compound, symmetry, functional, HSE06 rms displacement of O along one axis at 298 K [Å], O-projected mean phonon frequency ⟨ω⟩ from HSE06 [cm-1]
CaNb2O4, Pbcm, harmonic phonons in HSE06 (as a correction to r²SCAN's), 0.064, 477